First-principles data

Within HSE06 on r2SCAN geometries, an O atom (bonded to 4 Ga; 3.93 Å from the defect) at an O vacancy (charge +2; the missing O was bonded to 3 Ga; nearest metals Ga at 2.1 Å, Ga at 2.1 Å, Ga at 2.2 Å, Ga at 3.1 Å and Ga at 3.1 Å) in a-Ga₂O₃ (remark: such values missed their lab check; a learned potential made the glass) is found to have a ¹⁷O quadrupole coupling constant (C_Q) of 2.11 MHz.

Within HSE06 on r2SCAN geometries, an O atom (bonded to 1 In and 3 Zn; 3.16 Å from the defect) at an O vacancy with one H 3.9 Å away (charge -1; as H on metal; the missing O was bonded to 1 In and 3 Zn; the metals nearest to the vacant site are Zn at 1.5 Å, Zn at 1.7 Å, Zn at 1.8 Å, Zn at 2.6 Å and Zn at 2.9 Å) in amorphous In-Zn oxide (In:Zn = 1:3) (remark: such values missed their lab check; a learned potential made the glass; metals trap two of the electrons, and in HSE06 such forms are almost never as stable as charge +1) is found to have a ¹⁷O quadrupole coupling constant (C_Q) of -0.93 MHz.

Within r²SCAN, an O atom (bonded to 2 Ga and 1 Zn; to 1 In, 1 Ga and 2 Zn without the defect; 3.12 Å from the defect) at an O vacancy (charge +2; the missing O was bonded to 3 Ga; nearest metals Ga at 2.3 Å, Ga at 2.3 Å, Ga at 2.9 Å, Zn at 3.0 Å and Ga at 3.0 Å) in amorphous In-Ga-Zn-O (In:Ga:Zn = 1:4:1) (remark: such values missed their lab check; a learned potential made the glass; includes a lasting rearrangement of the glass) is found to have a ¹⁷O quadrupole coupling constant (C_Q) of 5.94 MHz and a ηQ of 0.46.

Within HSE06 on r2SCAN geometries, an O atom (bonded to 4 In; 3.37 Å from the defect) at interstitial H (charge -1; as a hydroxyl; nearest metals In at 2.7 Å, In at 2.7 Å, In at 2.7 Å, In at 2.8 Å and Ga at 3.1 Å) in amorphous In-Ga-Zn-O (In:Ga:Zn = 3:1:1) (remark: such values missed their lab check; a learned potential made the glass; metals trap two of the electrons, and in HSE06 such forms are almost never as stable as charge +1; includes a lasting rearrangement of the glass) is found to have a ¹⁷O quadrupole coupling constant (C_Q) of -3.22 MHz.